Calculated properties

We ran r2SCAN meta-GGA on Ni on a lattice site (NiC) in C (Fd3̄m, #227) (ground-state configuration in each charge state) (remark: the spin is unsure) and found that its (+1/0) thermodynamic transition level above the valence band edge is 1.09 eV, its pressure coefficient of the energy separation from the VBM up to the (+1/0) level is 2 meV/GPa and its pressure dependence of the (+1/0) level depth below EC, d(EC − ET)/dP is 3 meV/GPa. When a Zn atom (bonded to 4 O at 1.91 to 2.11 Å) in a-InGaZnO₄ (cooling rate 270 K/ps) (quenched sample no. 4, free of defects) is calculated with LAK on r²SCAN geometries (remark: such values missed their lab check; a learned potential made the glass), the electric quadrupole interaction constant C_Q(⁶⁷Zn) is -25.7 MHz. When the recoil ejection of Cl from the surface of initially clean W(110) with 7.1 Cl atoms added per nm² (outermost Cl atom with 3 Cl-W bonds to the surface, recoil along the outward surface normal, 0.85 nm² cell, 0 K) is calculated with r2SCAN meta-GGA, the mean length of its Cl-W bonds to the surface (before the kick) is 2.61 Å, the Bader charge on the kicked Cl atom before the kick is -0.57 e and the mean partial charge from Bader analysis on the tungsten attached to it before momentum transfer is 0.25 e. We ran rev-vdW-DF2 on Mo(100) with one top-layer Mo atom replaced by F (F moves off-site on relaxation) (remark: metastable, as the impurity lies lower away from the site) and found that its height of the fluorine atom over the uppermost atoms of the pristine surface is 0.34 Å, its F off-centering distance is 1.50 Å, its shortest F–Mo distance is 2.13 Å, its Bader effective charge of F is -0.74 e and its maximum host-atom displacement is 0.35 Å. When polar orthorhombic (Pca21) HfO2 ((011) film at -1% biaxial strain, single domain, axis 1 the long one and 3 along the polarization as counted from fluorite) is calculated with DFT-LDA (remark: not checked against measurements), the d33,eff of a clamped film along the film normal is -0.94 pm/V. When N(CH₃)₃_ads → CH₃N(CH₂)CH₃_ads + H_ads on aluminum-terminated Al₃Ti(110) is calculated with harmonic transition-state theory on rev-vdW-DF2 (remark: this method missed its lab check on barriers), the log₁₀ of the forward rate constant kf (s⁻¹) at 200 °C is -2.2, the log₁₀ of the forward rate constant kf (s⁻¹) at 300 °C is 0.4, the log₁₀ of the forward rate constant kf (s⁻¹) at 400 °C is 2.3 and the log10 of the probability of reaction per surface impingement from the gas at 300 °C is -7.9. We ran r²SCAN+rVV10 on layered hexagonal (held flat) Ga0.75Sc0.25N with Y on 16.7% of the cation sites (stress-free, one quasi-random Ga28Sc12Y8N48 cell) (remark: the same calculation in HSE06 missed its lab check) and found that its theoretical band gap Eg (counting any defect levels) is 1.7 eV. We ran rev-vdW-DF2//r²SCAN+rVV10 on the reaction O-[C3H9Si]* + Mo(NtBu)2(NMe2)2 → O-Mo(NtBu)2(NMe2)* + [C3H9Si]NMe2 (Mo(NtBu)2(NMe2)2 = bis(tert-butylimido)bis(dimethylamido)molybdenum) at a full inhibitor layer of (dimethylamino)trimethylsilane (bound by SiMe3(NMe2) + H* → SiC3H9* + C2H7N; 2.7 per nm²) on amorphous Al2O3 with 7.2 OH per nm² (1.11 nm² cell) (remark: not checked against measurements; crowded by its periodic images; one patch of a glass that a learned potential made; the slab has a lower form) and found that its transition-state energy relative to the adsorbed state is 2.35 eV. When the Σ17 (530)[001] symmetric tilt grain boundary in fcc Al is calculated with DFT (PBEsol) (remark: the same calculation in r2SCAN missed its lab check), the grain boundary energy is 0.533 J m⁻². When the reaction Si-O + HF → Si-F + H-O of one molecule with one Si-O bond in Zn₂SiO₄ (amorphous) (one typical bond, r(Si–O) = 1.65 Å, CN(attacked Si) = 4 O, CN(leaving O) = 1 Si + 2 Zn, θ at O = 117°, 134° relative to the bond) is calculated with r²SCAN+rVV10 (remark: not checked against measurements; a learned potential made the glass; the search is unsure in glasses with a metal), the energy of the pre-reaction complex relative to the gas-phase molecule and the bare glass is -0.24 eV. When an N atom (bonded to 3 Si at 1.65 to 1.76 Å; 3.0 Å from the defect's centre; 5.5 Å into the amorphous Si3N4 from the interface at the metal face (0001) of Al0.25Ga0.75N) at an N vacancy (charge +1; 3.4 Å into the amorphous Si3N4 from the interface at the metal face (0001) of Al0.25Ga0.75N) in a stack of Si3N4 on the polar faces of Al0.25Ga0.75N is calculated with HSE06 ΔSCF (remark: atoms' shifts narrowly missed their lab check; one small model of the interface; includes this model's interface dipole), the N 1s BE shift (reference: mean line position inside defect-free Al₀.₂₅Ga₀.₇₅N) is 0.47 eV. We ran r2SCAN meta-GGA on As on O's site in beta-Ga2O3 (C2/m) (on the O site with 3 Ga neighbours at a mean 1.91 Å, net spin 1 μB at charge +2 and 0 μB at charge +1, in a metastable form at charge +1) (remark: one charge is never the lowest (negative U)) and found that its total mass-weighted distortion ΔQ (+2/+1) is 2.80 amu^½ Å and its largest atomic displacement between the +2 and +1 charge states is 0.15 Å.